Formula & Case & Functional & Remark & Result \\
\hline
H-terminated Si$_{0.5}$Ge$_{0.5}$(001)-(2×1) apart from the reaction site, pseudomorphically strained to Si (−2.0%) & reaction Si2H6(g) → SiH3* + SiH3* (dissociative adsorption; SiH3 goes to the Si atom and SiH3 to the Ge atom) at the two atoms of one dimer (bare Si and bare Ge), surface cell area 2.36 nm² & transition-state theory on r2SCAN+rVV10 & this method missed its lab check on barriers; one random arrangement of the alloy & log k (base 10, s⁻¹) referenced to the adsorbed state, T = 800 °C 9.3; log k (base 10, s⁻¹) referenced to the adsorbed state, T = 1000 °C 9.8 \\
H-covered Ge(001)-2×1, strained by −3.0% in its plane & reaction H* + H* → H2(g) (recombinative desorption) at neighbouring atoms of two dimers in one row (Ge-H and Ge-H), 2.41 nm² cell & transition-state theory on rev-vdW-DF2//r2SCAN+rVV10 & r2SCAN+rVV10 missed its lab check on barriers & log10 of the rate constant in s⁻¹ at 300 °C 3.6; log10 of the rate constant in s⁻¹ at 400 °C 5.3; log10 of the rate constant in s⁻¹ at 500 °C 6.5 \\
mono-Cl-terminated Si(100)-(2×1) (one Cl bonded to each dimer atom) & etch step (*Si)2GeCl2 → the surface without it + GeCl2(g) (GeCl2 leaving; once the site has reacted with 1 Cl2; Ge in place of the reacting Si atom), surface unit cell of 1.18 nm² & transition-state theory on rev-vdW-DF2//r2SCAN+rVV10 & r2SCAN+rVV10 missed its lab check on barriers; includes the strain of a crowded layer & log10 of the rate constant for crossing the barrier (in s⁻¹) at 25 °C -2.6; log10 of the rate constant for crossing the barrier (in s⁻¹) at 250 °C 4.2; log10 of the rate constant for crossing the barrier (in s⁻¹) at 600 °C 7.8 \\
hydroxylated α-cristobalite SiO$_{2}$(101) (4.9 OH/nm², single silanols) & etch step (*O)3Si(SH) + HF(g) + H2O(g) → (*O)3SiF + H2O(g) + H2S(g) (HF replacing SH, with H2O as the proton's relay), 1.63 nm² supercell & transition-state theory on r2SCAN+rVV10 & this method missed its lab check on barriers & decadic logarithm of the barrier-crossing rate constant in s⁻¹ from the adsorbed state at 25 °C -6.1; decadic logarithm of the barrier-crossing rate constant in s⁻¹ from the adsorbed state at 250 °C 1.3; decadic logarithm of the barrier-crossing rate constant in s⁻¹ from the adsorbed state at 600 °C 5.2 \\
β-Si3N4(0001) with 6.0 NH2 and 6.0 NH per nm² & reaction Hf-N-H* + Si2Cl6 → Hf-N-Si(SiCl3)Cl2* + HCl (next cycle's ligand exchange; following N-H* + HfCl4 → N-HfCl3* + HCl and then N-HfCl3* + NH3 → N-HfCl2(NH2)* + HCl and then N-HfCl2(NH2)* + NH3 → N-HfCl(NH2)2* + HCl and then N-HfCl(NH2)2* + NH3 → N-Hf(NH2)3* + HCl; the grafted Hf is bonded to one N and two NH2 of the surface; SiCl3 = trichlorosilyl), 1.50 nm² cell & transition-state theory on HSE06-D3(BJ)//r2SCAN+rVV10 & r2SCAN+rVV10 missed its lab check on barriers; a higher saddle may lie on the way; a lower path may exist; the products lie above the transition state & log k (base 10, s⁻¹) referenced to the adsorbed state, T = 100 °C 5.9; log k (base 10, s⁻¹) referenced to the adsorbed state, T = 200 °C 7.3; log k (base 10, s⁻¹) referenced to the adsorbed state, T = 300 °C 8.2; log k (base 10, s⁻¹) referenced to the adsorbed state, T = 400 °C 8.9 \\
F-terminated α-Al$_{2}$O$_{3}$(0001) (15.3 F/nm²) & ligand transfer F* + BCl3 → Cl* + BFCl2, which hands Cl to a top Al atom (originally bonded to 3 O and 3 F; already with 1 Cl in place of as many F), surface unit cell of 1.37 nm² & transition-state theory on rev-vdW-DF2//r2SCAN+rVV10 & r2SCAN+rVV10 missed its lab check on barriers; a surface atom is also pulled from its site; the products lie above the transition state & common logarithm of the elementary-step rate constant in s⁻¹ at 150 °C, referenced to the adsorbed state -11.4; common logarithm of the elementary-step rate constant in s⁻¹ at 250 °C, referenced to the adsorbed state -6.7; common logarithm of the elementary-step rate constant in s⁻¹ at 350 °C, referenced to the adsorbed state -3.6 \\
bare (111) facet of bixbyite-structured In$_{2}$O$_{3}$ & ligand transfer O* + Hacac → O-H* + acac*, which hands acac to a top In atom (originally bonded to 5 O), surface unit cell of 1.78 nm² & transition-state theory on rev-vdW-DF2//r2SCAN+rVV10 & not checked against measurements & common logarithm of the elementary-step rate constant in s⁻¹ at 150 °C, referenced to the adsorbed state 10.9; common logarithm of the elementary-step rate constant in s⁻¹ at 250 °C, referenced to the adsorbed state 11.3; common logarithm of the elementary-step rate constant in s⁻¹ at 350 °C, referenced to the adsorbed state 11.6 \\
monoclinic ZrO$_{2}$(001) ALD starting surface with 7.5 bridging hydroxyls (OH) per nm² & reaction O-H* + O-Hf(C5H5)(NMe2)2* → (O)2Hf(C5H5)(NMe2)* + HNMe2 (later ligand exchange; following O-H* + HfCp(NMe2)3 → O-Hf(C5H5)(NMe2)2* + HNMe2; the grafted Hf is bonded to two O and one OH of the surface), surface cell area 1.07 nm² & transition-state theory on ωB97M-V//r2SCAN+rVV10 & r2SCAN+rVV10 missed its lab check on barriers; the products lie above the transition state & log10 of the rate constant in s⁻¹ at 100 °C 7.0; log10 of the rate constant in s⁻¹ at 200 °C 8.2; log10 of the rate constant in s⁻¹ at 300 °C 9.0; log10 of the rate constant in s⁻¹ at 400 °C 9.5 \\
Rh(111) surface, no adsorbates or surface termination groups & reaction RuCp2 → Ru(C5H5)* + C5H5* (dissociative adsorption), surface cell area 0.99 nm² & transition-state theory on rev-vdW-DF2//r2SCAN+rVV10 & r2SCAN+rVV10 missed its lab check on barriers; a barrierless path may exist; a higher saddle may lie on the way; a lower path may exist; crowded by its periodic images; its electronic state is in doubt; r2SCAN+rVV10's magnetism here may be an artefact; the saddle covers only a later part of the step; the saddle may be that of another motion & log10(k/s⁻¹) from the start of the reaction path at 100 °C 11.6; log10(k/s⁻¹) from the start of the reaction path at 200 °C 11.9; log10(k/s⁻¹) from the start of the reaction path at 300 °C 12.0; log10(k/s⁻¹) from the start of the reaction path at 400 °C 12.2 \\
AlN(10-10), with one NH2 on each top Al and one H on each top N & etch step *Al + *NH2 + HF(g) + H2O(g) → *Al-F + H2O(g) + NH3(g) (HF turning NH2 into NH3, with H2O as the proton's relay), 0.93 nm² cell & transition-state theory on rev-vdW-DF2//r2SCAN+rVV10 & not checked against measurements & log10 of the rate constant of crossing the barrier in s⁻¹ (from an intermediate, 25 °C) 5.4; log10 of the rate constant of crossing the barrier in s⁻¹ (from an intermediate, 250 °C) 8.6; log10 of the rate constant of crossing the barrier in s⁻¹ (from an intermediate, 600 °C) 10.3 \\
clean rutile TiO$_{2}$(110) surface & etch step *OH + *OH → *O + H2O(g) (H2O forming from OH and a neighbouring OH; once the site has reacted with 2 HBr), surface unit cell of 1.15 nm² & transition-state theory on HSE06-D3(BJ)//r2SCAN+rVV10 & not checked against measurements; sensitive to the slab's thickness; the initial surface may have a lower form; the products lie above the transition state & log10 of the rate constant for crossing the barrier (in s⁻¹) at 25 °C -12.0; log10 of the rate constant for crossing the barrier (in s⁻¹) at 250 °C -1.2; log10 of the rate constant for crossing the barrier (in s⁻¹) at 600 °C 4.5 \\
bare Co(0001) & reaction aniline → NHPh* + H* (dissociative adsorption), 0.84 nm² cell & transition-state theory on r2SCAN+rVV10 & this method missed its lab check on barriers & log k (base 10, s⁻¹) referenced to the adsorbed state, T = 100 °C 3.5; log k (base 10, s⁻¹) referenced to the adsorbed state, T = 200 °C 5.5; log k (base 10, s⁻¹) referenced to the adsorbed state, T = 300 °C 6.9; log k (base 10, s⁻¹) referenced to the adsorbed state, T = 400 °C 7.8 \\
clean GaAs(110) surface & reaction P (adatom) + As (top layer) → P (top layer) + As (adatom) (an adatom's exchange into the top layer), surface cell area 1.35 nm² & transition-state theory on RPBE//r2SCAN+rVV10 & not checked against measurements; a lower path may exist & log10 of the rate constant in s⁻¹ at 400 °C 7.4; log10 of the rate constant in s⁻¹ at 550 °C 8.3; log10 of the rate constant in s⁻¹ at 700 °C 9.0 \\
H-terminated GaN(0001) apart from the reaction site & reaction NH2* + H* → NH3(g) (recombinative desorption) at two neighbouring top atoms (Sc-NH2 and Ga-H), H-covered to 0.75 monolayer, 1.05 nm² periodic surface cell & transition-state theory on ωB97M-V//r2SCAN+rVV10 & r2SCAN+rVV10 missed its lab check on barriers; the products lie above the transition state; the surface rearranged as it relaxed & log10 of the rate constant in s⁻¹ at 700 °C 1.2; log10 of the rate constant in s⁻¹ at 900 °C 3.4; log10 of the rate constant in s⁻¹ at 1100 °C 5.0 \\
non-crystalline HfOF$_{2}$ & ligand transfer F* + Hhfac → hfac* + HF, which hands hfac to a top Hf atom (originally bonded to 6 F), surface unit cell of 1.39 nm² & transition-state theory on rev-vdW-DF2//r2SCAN+rVV10 & r2SCAN+rVV10 missed its lab check on barriers; a higher saddle may lie on the way; one site of one small amorphous model; the barrier may be largely the molecule's release from another site; the products lie above the transition state & common logarithm of the elementary-step rate constant in s⁻¹ at 150 °C, referenced to the adsorbed state -2.8; common logarithm of the elementary-step rate constant in s⁻¹ at 250 °C, referenced to the adsorbed state 0.1; common logarithm of the elementary-step rate constant in s⁻¹ at 350 °C, referenced to the adsorbed state 2.1 \\